Relaxed structures from a DFT study of interstitial Cl near the interface of amorphous HfO2 on amorphous InGaZn4O7

They can include metastable forms and reference structures, such as a clean host or a free molecule. Learned potentials proposed many of the starting structures, and made any amorphous part.

A periodic cell (ClGa11Hf40In11O157Zn44, charge +1), relaxed in HSE06:
264
Lattice="11 0 0 0 11 0 0 0 26.5684" pbc="T T T"
O 4.245 8.748 0.219
O 3.017 6.524 0.643
O 0.04 7.154 0.564
Cl 6.86 8.455 0.832
In 1.478 2.487 0.871
O 9.725 9.5 0.93
Zn 7.871 6.258 1.058
Zn 0.204 10.759 1.092
Zn 5.938 1.716 1.323
O 6.209 5.293 1.336
O 1.37 4.461 1.461
Zn 2.815 8.329 1.529
O 5.221 10.867 1.518
In 8.005 10.531 1.555
O 1.833 9.936 1.707
Zn 4.524 6.063 1.928
O 10.917 1.56 2.056
Zn 3.353 0.045 2.158
Zn 10.236 7.946 2.232
O 7.876 1.412 2.3
O 2.677 1.841 2.467
O 8.62 6.984 2.647
O 5.486 2.974 2.67
O 8.924 4.066 2.705
Ga 9.364 2.321 2.803
Zn 6.926 4.178 2.806
Zn 5.418 9.207 2.832
O 4.239 7.746 2.932
Zn 1.577 5.157 3.201
O 3.568 5.353 3.594
O 7.105 9.953 3.568
Zn 1.053 1.83 3.731
In 3.791 3.182 3.738
O 0.23 6.459 3.712
O 10.295 9.129 3.972
O 4.117 10.518 4.012
In 9.105 5.665 4.152
Zn 5.88 0.353 4.397
O 1.785 3.509 4.436
O 10.024 1.842 4.539
O 2.254 8.336 4.635
O 7.146 4.834 4.665
Ga 3.652 6.961 4.657
Zn 8.285 8.868 4.711
Ga 0.473 7.914 4.8
Zn 10.267 10.919 4.764
O 1.374 0.295 5.109
O 5.033 2.071 5.113
Ga 2.824 10.008 5.173
Zn 6.4 3.349 5.571
O 8.326 7.196 5.659
O 5.109 7.378 5.709
Zn 1.09 4.683 5.89
O 10.084 4.947 5.886
Zn 9.623 3.046 6.131
Zn 6.573 6.135 6.095
O 8.946 10.353 6.11
O 2.464 6.073 6.233
O 6.093 10.838 6.366
O 0.14 7.894 6.599
Ga 1.25 1.359 6.655
Zn 4.73 1.258 6.824
O 7.833 2.394 6.751
Zn 5.402 8.975 6.766
O 0.534 3.004 6.924
O 5.396 4.509 6.925
O 3.378 9.529 6.898
Ga 7.753 0.493 6.962
In 9.492 6.566 7.339
O 2.896 1.131 7.435
Zn 10.309 9.545 7.417
Zn 3.742 5.286 7.516
Zn 2.023 7.647 7.568
O 0.103 0.342 7.68
O 7.66 5.537 7.994
O 6.377 8.348 8.374
O 5.286 2.016 8.531
In 6.603 3.673 8.463
Ga 2.7 10.463 8.482
Zn 0.673 3.893 8.726
O 10.71 5.572 8.738
O 7.746 0.253 8.762
O 9.434 8.384 8.755
O 1.44 9.13 8.788
O 2.643 4.155 8.902
O 3.496 6.91 8.855
Zn 3.348 2.358 9.218
Ga 0.261 0.926 9.433
Zn 4.663 8.355 9.483
In 6.768 6.471 9.62
O 4.209 10.247 9.618
Zn 5.761 0.534 9.656
O 2.057 0.772 9.835
O 10.707 2.596 9.804
In 7.749 9.343 9.802
O 5.371 4.914 10.035
In 10.978 8.952 10.324
Zn 8.276 1.361 10.428
O 7.38 3.13 10.414
O 10.143 10.874 10.38
In 3.317 5.519 10.459
Ga 10.301 5.932 10.465
O 8.454 6.132 10.877
O 6.08 7.991 10.869
O 4.087 2.088 11.046
O 0.558 7.125 11.057
O 6.936 10.973 11.097
Zn 5.575 3.355 11.369
O 8.961 8.866 11.49
In 3.324 10.981 11.538
Zn 8.44 4.285 11.632
O 10.435 4.563 11.712
Zn 10.767 2.633 11.761
O 1.594 9.793 11.919
O 2.304 4.605 12.066
O 3.721 6.918 12.06
Zn 2.068 7.949 12.188
Zn 9.428 10.63 12.236
O 9.084 1.605 12.281
Zn 2.738 2.675 12.388
Zn 8.307 7.397 12.553
Ga 5.172 7.954 12.577
O 4.71 9.741 12.584
Zn 6.372 10.78 12.939
O 1.014 1.828 12.959
Zn 0.54 5.456 13.092
O 5.135 4.012 13.165
O 3.691 0.933 13.448
O 6.548 7.035 13.42
O 8.171 4.106 13.546
Zn 3.473 5.105 13.614
Zn 1.043 10.857 13.692
O 6.527 1.618 13.763
Ga 8.254 2.277 13.839
O 1.388 7.119 13.787
O 9.555 6.657 13.883
O 10.2 9.969 13.872
Zn 6.484 5.094 13.953
Zn 10.746 8.123 14.34
O 7.152 9.589 14.285
O 2.93 3.196 14.396
O 10.904 4.26 14.64
Zn 4.065 10.253 14.603
Hf 4.786 2.225 14.655
O 4.506 8.197 14.716
O 2.175 9.714 14.893
Hf 1.11 2.679 14.964
O 9.28 1.516 15.157
Hf 9.26 5.264 15.351
O 3.087 5.749 15.42
Hf 2.573 7.709 15.439
Hf 8.73 10.319 15.362
Hf 6.485 7.839 15.536
O 0.961 0.847 15.585
O 7.243 5.889 15.604
O 4.761 0.681 15.997
O 5.056 3.749 16.015
O 8.463 8.339 16.098
O 8.167 3.755 16.201
O 0.637 7.947 16.169
O 7.538 0.438 16.561
O 10.235 9.999 16.615
O 1.782 3.299 16.797
Hf 1.292 10.275 16.86
O 5.36 6.574 17.015
O 5.854 9.094 17.016
Hf 3.348 4.599 17.077
O 9.805 6.032 17.138
Hf 8.715 2.071 17.181
O 2.895 8.768 17.198
Hf 6.553 4.684 17.336
Hf 10.071 8.043 17.454
Hf 5.83 0.055 17.649
O 10.204 3.506 18.035
O 1.893 0.708 18.083
Hf 4.453 7.917 18.21
O 10.108 1.039 18.29
O 7.202 2.796 18.285
O 2.945 6.205 18.262
Hf 0.861 2.314 18.51
O 4.836 4.241 18.466
O 0.292 9.405 18.641
O 7.63 5.705 18.684
O 8.712 8.657 18.9
O 7.431 0.224 19.034
O 4.691 9.886 18.95
O 5.065 1.489 19.211
O 2.27 3.799 19.2
Hf 9.47 5.073 19.157
O 0.31 6.901 19.363
Hf 9.326 10.598 19.531
O 5.668 7.472 19.867
Hf 1.852 5.704 20.014
Hf 4.141 3.245 20.068
Hf 7.146 1.947 20.273
O 8.577 3.601 20.36
Hf 7.666 7.788 20.373
Hf 1.033 8.761 20.353
O 0.558 2.034 20.53
O 2.787 7.606 20.494
Hf 4.302 10.985 20.518
O 2.36 10.316 20.552
O 10.869 4.662 20.723
O 8.928 1.098 20.839
O 8.954 6.412 20.857
O 10.863 10.391 20.996
O 3.271 1.683 21.146
O 5.862 3.403 21.079
O 3.547 5.029 21.135
O 8.408 9.494 21.291
O 6.103 0.498 21.446
Hf 9.913 2.727 21.578
Hf 4.646 7.432 21.662
Hf 1.53 0.729 21.782
O 4.635 9.47 21.877
O 10.84 8.035 22.069
O 1.352 6.022 22.234
O 6.666 8.034 22.279
Hf 10.226 5.857 22.35
O 7.817 2.51 22.671
O 5.584 5.903 22.727
Hf 9.891 10.008 22.786
Hf 6.402 10.105 22.829
Hf 6.527 4.071 22.909
O 10.784 1.151 22.961
O 1.477 9.79 22.953
O 1.723 3.414 23.073
Hf 2.987 4.832 23.118
O 10.2 3.969 23.213
O 8.116 5.521 23.245
O 3.416 7.284 23.261
Hf 1.418 7.76 23.459
O 8.213 10.909 23.518
O 4.582 3.524 23.609
O 2.321 1.033 23.721
O 8.828 8.226 23.771
Hf 6.977 6.976 24.123
O 5.622 0.534 24.217
Hf 0.468 2.586 24.5
O 10.948 6.715 24.456
O 5.48 8.782 24.52
Hf 7.757 1.554 24.644
O 10.733 9.577 24.725
Hf 3.932 1.973 24.793
O 7.124 3.595 24.905
O 2.503 5.759 24.872
O 8.011 8.724 24.869
Hf 1.725 10.498 24.927
Zn 9.072 4.42 25
O 9.484 2.167 25.141
O 2.148 8.518 25.216
O 5.564 6.147 25.356
Hf 3.926 7.361 25.403
O 2.339 2.931 25.62
Hf 9.848 8.005 25.69
O 3.518 0.136 25.783
O 10.987 4.166 25.752
O 8.49 6.32 25.78
O 0.748 0.891 26.049
Hf 5.331 10.272 26.013
Zn 5.82 4.338 26.211
O 7.171 0.363 26.322
O 5.059 2.536 26.333
Hf 1.178 5.651 26.42

A periodic cell (ClGa11Hf40In11O157Zn44, net moment 1 μB), relaxed in HSE06:
264
Lattice="11 0 0 0 11 0 0 0 26.5684" pbc="T T T"
O 4.559 8.591 0.141
O 7.486 8.8 0.131
O 2.928 6.519 0.489
O 10.888 7.305 0.533
In 1.55 2.715 0.739
Zn 7.216 6.896 0.736
Zn 0.069 0.005 0.982
O 1.852 10.082 0.973
O 9.732 9.664 1.105
Zn 2.671 8.384 1.206
Zn 6.125 1.796 1.255
O 6.038 5.453 1.284
Zn 3.453 0.255 1.352
O 1.292 4.64 1.358
O 5.482 10.748 1.501
In 7.845 10.465 1.577
Zn 4.319 6.101 1.914
O 7.995 1.518 1.961
O 10.998 1.742 1.971
O 2.766 1.842 2.229
O 8.653 6.859 2.326
Zn 10.242 8.081 2.26
Ga 9.379 2.425 2.658
O 5.585 3.009 2.656
O 8.921 4.164 2.664
Zn 6.922 4.365 2.677
Zn 4.921 9.248 2.665
O 3.721 7.768 2.803
Zn 1.505 5.17 3.151
Cl 6.654 7.803 3.192
Zn 1.083 1.73 3.633
In 3.809 3.139 3.627
O 3.52 5.328 3.57
O 0.15 6.523 3.699
O 7.633 10.49 3.772
O 10.196 9.134 4.003
O 4.238 10.448 4.046
In 9.101 5.663 4.14
O 1.76 3.468 4.28
Zn 5.94 0.327 4.41
O 9.94 1.867 4.419
Zn 9.524 0.006 4.461
O 7.13 4.86 4.608
Ga 3.48 6.952 4.649
Ga 0.391 7.976 4.839
O 2.163 8.402 4.755
Zn 8.189 8.886 4.876
O 1.559 0.404 5.033
O 5.007 2.068 5.078
Ga 2.87 10.058 5.162
Zn 6.377 3.355 5.486
O 8.319 7.144 5.654
O 4.961 7.354 5.699
Zn 1.085 4.597 5.803
O 10.077 4.911 5.855
Zn 6.479 6.142 5.996
Zn 9.6 3.004 6.056
O 2.399 6.026 6.149
O 8.884 10.35 6.225
O 6.032 10.818 6.413
Ga 1.263 1.319 6.6
O 0.095 7.877 6.643
O 7.8 2.389 6.727
Zn 4.697 1.276 6.803
Zn 5.284 8.931 6.832
O 0.522 2.963 6.862
O 5.404 4.526 6.885
O 3.34 9.559 6.925
Ga 7.668 0.497 7.012
In 9.483 6.518 7.34
Zn 3.738 5.322 7.44
Zn 10.275 9.561 7.4
O 2.89 1.16 7.476
Zn 2 7.678 7.551
O 0.163 0.303 7.676
O 7.68 5.506 8.015
In 6.612 3.675 8.428
O 6.287 8.313 8.405
O 5.291 2.03 8.523
Ga 2.696 10.472 8.514
Zn 0.672 3.87 8.661
O 10.719 5.553 8.728
O 3.475 6.891 8.737
O 7.697 0.263 8.806
O 9.378 8.389 8.754
O 1.455 9.121 8.849
O 2.631 4.161 8.885
Zn 3.341 2.367 9.203
Ga 0.277 0.922 9.418
In 6.779 6.489 9.6
Zn 5.745 0.544 9.668
Zn 4.585 8.3 9.655
O 4.208 10.239 9.663
O 10.723 2.595 9.784
In 7.706 9.351 9.835
O 2.062 0.782 9.864
O 5.374 4.948 10.04
In 10.907 8.946 10.279
O 7.382 3.138 10.418
In 3.312 5.547 10.398
O 10.131 10.901 10.372
Zn 8.272 1.363 10.461
Ga 10.314 5.914 10.453
O 8.475 6.111 10.87
O 6.244 8.038 10.914
O 4.08 2.131 11.043
O 0.537 7.14 11.039
O 6.93 0.009 11.135
Zn 5.575 3.388 11.354
O 8.995 8.888 11.502
In 3.338 0.007 11.558
Zn 8.47 4.27 11.625
O 3.759 7.305 11.569
Zn 10.791 2.617 11.742
O 10.488 4.554 11.704
O 1.584 9.879 11.968
O 2.439 4.712 12.133
Zn 2.045 8.017 12.099
O 9.115 1.607 12.311
Zn 9.48 10.636 12.255
Zn 2.762 2.706 12.401
Zn 8.305 7.393 12.511
Ga 5.196 8.002 12.567
O 4.758 9.795 12.626
O 1.043 1.867 12.97
Zn 6.427 10.801 12.981
Zn 0.61 5.454 13.062
O 5.164 3.993 13.195
O 6.546 7.015 13.398
O 3.74 0.968 13.456
O 8.21 4.096 13.544
O 1.46 7.134 13.71
Zn 1.064 10.861 13.71
O 6.58 1.618 13.837
Zn 3.504 4.972 13.79
Ga 8.306 2.27 13.885
Zn 6.517 5.087 13.942
O 9.565 6.657 13.852
O 10.217 9.965 13.909
Zn 10.767 8.102 14.306
O 7.193 9.572 14.311
O 2.942 3.159 14.432
O 10.954 4.273 14.62
O 4.522 8.127 14.633
Zn 4.089 10.26 14.587
Hf 4.825 2.212 14.697
O 2.22 9.718 14.896
Hf 1.107 2.66 14.997
O 9.352 1.533 15.205
Hf 9.278 5.241 15.3
Hf 2.593 7.697 15.383
Hf 8.777 10.277 15.423
O 3.062 5.731 15.503
Hf 6.534 7.831 15.515
O 0.988 0.818 15.602
O 7.265 5.879 15.59
O 4.784 0.66 16.015
O 5.069 3.756 16.055
O 0.655 7.894 16.112
O 8.491 8.312 16.123
O 8.182 3.744 16.208
O 7.566 0.434 16.569
O 10.288 9.941 16.674
O 1.809 3.258 16.816
Hf 1.338 10.228 16.868
O 5.393 6.558 16.995
O 5.87 9.083 16.996
O 9.796 5.98 17.081
O 2.92 8.723 17.149
Hf 8.745 2.066 17.22
Hf 3.347 4.592 17.18
Hf 6.586 4.699 17.349
Hf 10.16 7.959 17.489
Hf 5.848 0.043 17.671
O 10.245 3.464 18.045
O 1.938 0.64 18.11
Hf 4.477 7.899 18.168
O 10.136 0.984 18.309
O 7.239 2.842 18.311
O 2.982 6.207 18.365
Hf 0.886 2.242 18.526
O 4.882 4.254 18.504
O 7.679 5.816 18.719
O 0.459 9.255 18.654
O 8.791 8.643 18.909
O 7.459 0.248 19.034
O 4.683 9.871 18.952
Hf 9.575 5.089 19.149
O 5.077 1.47 19.202
O 2.306 3.781 19.177
O 0.207 6.665 19.206
Hf 9.316 10.585 19.608
O 5.591 7.373 19.815
Hf 4.16 3.21 20.085
Hf 1.806 5.642 20.086
Hf 7.649 7.612 20.21
Hf 7.19 1.981 20.296
O 8.64 3.618 20.368
O 0.595 1.957 20.521
Hf 1.081 8.825 20.453
Hf 4.351 10.97 20.562
O 10.922 4.618 20.743
O 2.684 7.521 20.667
O 8.956 1.126 20.844
O 2.396 10.303 20.764
O 9.004 6.383 20.856
O 5.889 3.426 21.06
O 10.831 10.334 21.08
O 3.325 1.668 21.177
O 3.469 4.86 21.252
O 8.333 9.489 21.279
O 6.154 0.511 21.424
Hf 9.988 2.737 21.565
Hf 4.666 7.374 21.677
O 4.795 9.407 21.801
Hf 1.564 0.785 21.95
O 10.926 7.914 22.044
O 6.745 7.873 22.079
O 1.368 5.851 22.323
Hf 10.185 5.863 22.425
O 7.808 2.517 22.642
Hf 6.69 9.961 22.594
O 5.616 5.881 22.725
O 1.589 2.998 22.853
Hf 6.503 4.066 22.91
O 10.783 1.117 23.031
Hf 9.965 9.845 22.965
O 10.215 3.949 23.228
Hf 2.792 4.47 23.161
O 8.177 5.474 23.209
O 1.26 9.708 23.151
O 3.538 7.496 23.344
Hf 1.484 7.629 23.488
O 8.291 10.89 23.546
O 4.567 3.429 23.569
O 2.558 0.737 23.792
O 8.73 8.323 23.892
Hf 7.097 7.007 24.026
O 5.698 0.566 24.211
O 5.96 8.828 24.331
Hf 0.335 2.562 24.528
O 10.915 6.738 24.473
Hf 7.749 1.551 24.573
O 2.424 5.76 24.722
Hf 4.069 1.822 24.785
O 7.089 3.605 24.901
O 10.632 9.72 24.998
Zn 9.003 4.482 25.057
Hf 1.741 10.407 25.141
O 9.436 2.213 25.203
O 5.632 6.164 25.3
O 2.141 8.412 25.302
O 2.366 3.005 25.353
Hf 3.95 7.229 25.377
O 10.944 4.223 25.738
O 8.36 6.436 25.717
O 3.735 0.059 25.922
Hf 9.5 8.262 25.861
Hf 5.698 10.127 25.883
O 0.806 1.056 25.999
Zn 5.789 4.354 26.206
O 7.228 0.45 26.258
Hf 1.009 5.841 26.278
O 5.005 2.573 26.395

A periodic cell (ClGa11Hf40In11O157Zn44, charge -1), relaxed in HSE06:
264
Lattice="11 0 0 0 11 0 0 0 26.5684" pbc="T T T"
O 4.611 8.629 0.234
O 7.526 8.781 0.169
O 2.989 6.492 0.445
O 0.137 7.398 0.567
In 1.534 2.736 0.756
O 1.823 10.114 0.924
Zn 0.059 0.047 0.964
Zn 7.401 6.943 1.027
O 9.78 9.657 1.07
Zn 2.194 8.25 1.2
Zn 6.054 1.808 1.321
O 6.05 5.525 1.298
Zn 3.416 0.262 1.381
O 1.326 4.667 1.37
In 7.875 10.461 1.515
O 5.473 10.819 1.454
O 10.949 1.779 1.935
O 7.918 1.5 1.994
Zn 4.282 6.165 1.971
O 2.722 1.848 2.237
Zn 10.343 8.055 2.268
Zn 4.624 9.146 2.341
Ga 9.315 2.437 2.628
O 8.867 4.181 2.57
O 8.683 7.141 2.611
O 5.501 3.068 2.651
Zn 6.853 4.398 2.695
O 3.264 7.753 2.799
Zn 1.579 5.21 3.16
Cl 6.081 7.713 3.294
Zn 0.979 1.759 3.646
In 3.764 3.095 3.684
O 3.567 5.333 3.658
O 7.672 10.297 3.655
O 0.255 6.525 3.752
O 4.173 10.408 3.841
O 10.331 9.168 3.974
In 9.112 5.649 4.06
Zn 8.205 8.473 4.186
Zn 5.93 0.12 4.307
O 1.723 3.479 4.28
O 9.878 1.851 4.36
Zn 9.455 10.927 4.454
O 7.127 4.791 4.612
Ga 3.42 6.958 4.721
Ga 0.428 7.99 4.874
O 1.59 0.47 5.023
O 4.971 1.959 5.055
O 2.198 8.428 5.106
Ga 2.91 10.132 5.111
Zn 6.298 3.293 5.457
O 8.252 7.131 5.594
Zn 1.014 4.576 5.795
O 10.03 4.895 5.802
Zn 6.451 6.112 5.941
O 4.859 7.289 5.867
Zn 9.54 2.986 5.999
O 2.33 5.971 6.241
O 9.089 10.635 6.298
O 6.173 10.787 6.285
Ga 1.268 1.342 6.609
O 7.766 2.436 6.746
O 0.012 7.834 6.652
Zn 5.417 8.96 6.729
Zn 4.658 1.086 6.773
O 3.623 9.985 6.846
O 0.418 2.931 6.859
O 5.393 4.498 6.869
Ga 7.708 0.543 7.013
In 9.422 6.498 7.276
Zn 10.243 9.559 7.366
O 2.861 1.343 7.529
Zn 3.751 5.295 7.461
Zn 1.858 7.473 7.603
O 0.425 0.154 7.753
O 7.679 5.479 8.021
In 6.626 3.619 8.377
O 6.376 8.323 8.352
O 5.322 1.965 8.464
Ga 2.669 10.51 8.457
Zn 0.665 3.861 8.645
O 10.712 5.561 8.692
O 7.701 0.259 8.812
O 3.499 6.858 8.822
O 9.421 8.393 8.767
O 1.611 8.998 8.82
O 2.617 4.165 8.891
Zn 3.397 2.386 9.179
Ga 0.321 0.898 9.449
Zn 4.631 8.343 9.41
In 6.753 6.44 9.587
O 4.213 10.23 9.619
Zn 5.741 0.522 9.66
O 10.748 2.566 9.779
In 7.735 9.327 9.804
O 2.089 0.716 9.918
O 5.362 4.893 10.023
In 0.005 8.922 10.239
O 7.387 3.121 10.404
In 3.316 5.491 10.438
Ga 10.293 5.906 10.423
O 10.183 10.841 10.375
Zn 8.238 1.341 10.469
O 6.064 7.966 10.83
O 8.452 6.113 10.865
O 4.111 2.098 11.019
O 0.545 7.102 11.033
O 6.915 10.956 11.133
Zn 5.589 3.359 11.344
O 8.951 8.859 11.495
In 3.349 10.938 11.531
Zn 8.446 4.263 11.617
Zn 10.796 2.608 11.74
O 10.441 4.537 11.68
O 1.606 9.763 11.947
O 2.317 4.58 12.075
O 3.724 6.886 12.065
Zn 2.062 7.918 12.163
Zn 9.472 10.591 12.232
O 9.116 1.576 12.291
Zn 2.769 2.64 12.376
Zn 8.323 7.373 12.526
Ga 5.19 7.923 12.526
O 4.726 9.701 12.609
O 1.037 1.808 12.964
Zn 6.389 10.759 12.973
Zn 0.576 5.415 13.051
O 5.162 3.997 13.17
O 3.758 0.92 13.437
O 6.559 7.032 13.41
O 8.195 4.08 13.543
Zn 3.488 5.075 13.625
Zn 1.062 10.832 13.689
O 6.567 1.602 13.802
O 1.399 7.088 13.774
Ga 8.296 2.249 13.858
Zn 6.503 5.086 13.95
O 9.561 6.64 13.864
O 10.213 9.951 13.904
Zn 10.755 8.092 14.342
O 7.179 9.587 14.333
O 2.962 3.168 14.389
O 10.94 4.235 14.617
Zn 4.09 10.239 14.607
Hf 4.823 2.222 14.673
O 4.532 8.187 14.764
O 2.199 9.703 14.889
Hf 1.143 2.656 14.976
O 9.326 1.516 15.194
Hf 9.277 5.227 15.307
O 3.104 5.729 15.445
Hf 2.597 7.691 15.411
Hf 8.774 10.291 15.419
Hf 6.526 7.843 15.534
O 0.996 0.825 15.606
O 7.263 5.881 15.591
O 4.788 0.674 16.016
O 5.093 3.749 16.045
O 8.498 8.321 16.127
O 8.185 3.745 16.217
O 0.663 7.924 16.158
O 7.566 0.44 16.581
O 10.28 9.96 16.682
O 1.837 3.268 16.8
Hf 1.33 10.234 16.872
O 5.402 6.562 17.019
O 5.904 9.089 17.047
Hf 3.373 4.606 17.128
O 9.805 5.992 17.075
Hf 8.746 2.067 17.223
O 2.921 8.744 17.173
Hf 6.597 4.711 17.357
Hf 10.144 7.976 17.5
Hf 5.851 0.061 17.678
O 10.257 3.481 18.044
O 1.935 0.65 18.112
Hf 4.487 7.922 18.183
O 10.141 1.003 18.316
O 7.251 2.851 18.322
O 2.978 6.214 18.328
Hf 0.899 2.262 18.523
O 4.885 4.267 18.489
O 7.693 5.817 18.718
O 0.433 9.288 18.684
O 8.787 8.66 18.927
O 7.468 0.266 19.047
O 4.676 9.898 18.962
Hf 9.582 5.102 19.149
O 5.088 1.491 19.209
O 2.308 3.793 19.179
O 0.206 6.686 19.209
Hf 9.328 10.602 19.617
O 5.615 7.412 19.835
Hf 4.172 3.234 20.076
Hf 1.82 5.666 20.059
Hf 7.201 2.002 20.31
Hf 7.66 7.653 20.258
O 8.654 3.638 20.371
O 0.606 1.977 20.522
Hf 1.089 8.85 20.47
O 2.704 7.547 20.637
Hf 4.363 10.996 20.571
O 10.934 4.641 20.745
O 2.404 10.329 20.766
O 8.97 1.146 20.851
O 9.007 6.396 20.872
O 5.895 3.45 21.066
O 10.836 10.355 21.101
O 3.334 1.695 21.176
O 3.482 4.897 21.232
O 8.331 9.502 21.292
O 6.165 0.534 21.436
Hf 10.001 2.759 21.567
Hf 4.679 7.399 21.695
O 4.807 9.438 21.814
Hf 1.58 0.811 21.954
O 6.756 7.903 22.137
O 10.927 7.943 22.078
O 1.379 5.896 22.316
Hf 10.205 5.882 22.425
O 7.82 2.553 22.636
Hf 6.686 9.992 22.626
O 5.628 5.896 22.704
O 1.61 3.045 22.856
Hf 6.513 4.103 22.923
O 10.801 1.147 23.034
Hf 9.982 9.874 22.99
Hf 2.822 4.515 23.142
O 10.229 3.977 23.226
O 1.297 9.734 23.152
O 8.2 5.529 23.262
O 3.557 7.533 23.353
Hf 1.508 7.657 23.512
O 8.308 10.929 23.529
O 4.581 3.456 23.565
O 2.565 0.789 23.796
O 8.737 8.37 23.965
Hf 7.12 7.043 24.104
O 5.704 0.596 24.214
O 5.934 8.846 24.376
Hf 0.355 2.591 24.525
O 10.941 6.771 24.523
Hf 7.763 1.586 24.574
O 2.444 5.8 24.691
Hf 4.077 1.873 24.804
O 7.109 3.639 24.907
O 10.668 9.739 24.995
Zn 9.011 4.527 25.096
O 9.453 2.238 25.196
Hf 1.768 10.448 25.15
O 5.633 6.174 25.276
O 2.19 8.453 25.316
O 2.381 3.052 25.377
Hf 4.001 7.305 25.422
O 10.951 4.234 25.75
O 8.417 6.456 25.823
O 3.735 0.099 25.922
Hf 9.556 8.274 25.894
Hf 5.697 10.187 25.904
O 0.814 1.095 25.983
O 7.295 0.422 26.21
Zn 5.834 4.41 26.248
Hf 1.076 5.814 26.251
O 5.055 2.607 26.385
